Formula; Space group; Method; Result
La2 Ni2 Ru1; C2/c, no. 15; DFT-r2SCAN; "electrons per atom (filled shells, La 5d) 2.4; band centre from the Fermi level (filled shells, La 5d) -2.20 eV; electrons per atom (filled shells, La 4f) 0.2; band centre from the Fermi level (filled shells, La 4f) -1.59 eV; electrons per atom (filled shells, Ni 3d) 8.8; band centre from the Fermi level (filled shells, Ni 3d) -1.84 eV"
C14H11N5; P-1; r²SCAN+rVV10; "electrons per atom (filled shells, C 2p) 2.7; band centre from the valence band top (filled shells, C 2p) -4.79 eV; electrons per atom (filled shells, H 1s) 0.7; band centre from the valence band top (filled shells, H 1s) -5.28 eV; electrons per atom (filled shells, N 2p) 3.6; band centre from the valence band top (filled shells, N 2p) -3.57 eV"
At3 Cs1 K2; P-3m1, no. 164; r²SCAN+rVV10; "electrons per atom (filled shells, Cs 5p) 6.0; band centre from the valence band top (filled shells, Cs 5p) -7.38 eV; electrons per atom (filled shells, K 3p) 6.0; band centre from the valence band top (filled shells, K 3p) -12.64 eV; electrons per atom (filled shells, At 6p) 5.7; band centre from the valence band top (filled shells, At 6p) -0.56 eV"
KCuZrTe2S; Cmcm; r²SCAN+rVV10; "electrons per atom (filled shells, K 3p) 6.0; band centre from the Fermi level (filled shells, K 3p) -14.58 eV; electrons per atom (filled shells, Cu 3d) 9.7; band centre from the Fermi level (filled shells, Cu 3d) -2.80 eV; electrons per atom (filled shells, Zr 4d) 2.8; band centre from the Fermi level (filled shells, Zr 4d) -3.37 eV"
Ba1 P1 Rh1 Sr1; Amm2, no. 38; r²SCAN+rVV10; "electrons per atom (filled shells, Ba 5p) 5.9; band centre from the Fermi level (filled shells, Ba 5p) -13.97 eV; electrons per atom (filled shells, Rh 4d) 8.8; band centre from the Fermi level (filled shells, Rh 4d) -2.13 eV; electrons per atom (filled shells, P 3p) 4.5; band centre from the Fermi level (filled shells, P 3p) -2.98 eV"
Ca2 Cu1 Ge4 Zn3; P-4m2, no. 115; DFT-r2SCAN; "electrons per atom (filled shells, Ge 4p) 3.7; band centre from the Fermi level (filled shells, Ge 4p) -3.03 eV"
Al4 Co1 Ge2 Sc2; I4/mmm, no. 139; DFT-r2SCAN; "electrons per atom (filled shells, Ge 4s) 1.4; band centre from the Fermi level (filled shells, Ge 4s) -8.93 eV; electrons per atom (filled shells, Ge 4p) 3.2; band centre from the Fermi level (filled shells, Ge 4p) -3.17 eV"
C18H38N4O8; P-1, no. 2; r²SCAN+rVV10; "electrons per atom (filled shells, N 2p) 4.0; band centre from the valence band top (filled shells, N 2p) -5.80 eV"
Sn2O(C4O4)·H2O; C2/m; r²SCAN+rVV10; "electrons per atom (filled shells, Sn 5s) 1.7; band centre from the valence band top (filled shells, Sn 5s) -4.19 eV; electrons per atom (filled shells, Sn 5p) 1.1; band centre from the valence band top (filled shells, Sn 5p) -3.70 eV; electrons per atom (filled shells, H 1s) 0.4; band centre from the valence band top (filled shells, H 1s) -9.05 eV"
Cs3Ba(AsO4)2; C2/m; DFT-r2SCAN; "electrons per atom (filled shells, Cs 5p) 5.9; band centre from the valence band top (filled shells, Cs 5p) -6.16 eV; electrons per atom (filled shells, Ba 5p) 5.9; band centre from the valence band top (filled shells, Ba 5p) -10.24 eV; electrons per atom (filled shells, As 4s) 0.5; band centre from the valence band top (filled shells, As 4s) -7.23 eV"
Ba1 Cu1 Pd1 Sn2; P4/nmm, no. 129; DFT-r2SCAN; "electrons per atom (filled shells, Ba 5p) 6.0; band centre from the Fermi level (filled shells, Ba 5p) -13.36 eV; electrons per atom (filled shells, Pd 4d) 9.4; band centre from the Fermi level (filled shells, Pd 4d) -3.17 eV; electrons per atom (filled shells, Cu 3d) 9.8; band centre from the Fermi level (filled shells, Cu 3d) -2.95 eV"
C8H4N2S2; P2_1/c, no. 14; r²SCAN+rVV10; "electrons per atom (filled shells, C 2p) 2.7; band centre from the valence band top (filled shells, C 2p) -5.32 eV; electrons per atom (filled shells, H 1s) 0.7; band centre from the valence band top (filled shells, H 1s) -6.81 eV; electrons per atom (filled shells, N 2p) 3.6; band centre from the valence band top (filled shells, N 2p) -3.89 eV"
SrAgZn2In; Imm2; DFT-r2SCAN; "electrons per atom (filled shells, In 5p) 3.2; band centre from the Fermi level (filled shells, In 5p) -2.41 eV"
C16H13AuCl4N2; Pc, no. 7; r²SCAN+rVV10; "electrons per atom (filled shells, C 2p) 2.8; band centre from the valence band top (filled shells, C 2p) -4.68 eV; electrons per atom (filled shells, Cl 3p) 5.4; band centre from the valence band top (filled shells, Cl 3p) -1.60 eV"
Al1 Ni1 Th1; P-62m, no. 189; DFT-r2SCAN; "electrons per atom (filled shells, Th 6d) 3.0; band centre from the Fermi level (filled shells, Th 6d) -2.55 eV; electrons per atom (filled shells, Th 5f) 0.6; band centre from the Fermi level (filled shells, Th 5f) -1.61 eV; electrons per atom (filled shells, Ni 3d) 8.8; band centre from the Fermi level (filled shells, Ni 3d) -2.29 eV"
La2 P1 Pd2 Pt6; Amm2, no. 38; DFT-r2SCAN; "electrons per atom (filled shells, La 5d) 2.0; band centre from the Fermi level (filled shells, La 5d) -3.36 eV; electrons per atom (filled shells, La 4f) 0.2; band centre from the Fermi level (filled shells, La 4f) -2.36 eV; electrons per atom (filled shells, Pd 4d) 9.2; band centre from the Fermi level (filled shells, Pd 4d) -3.39 eV"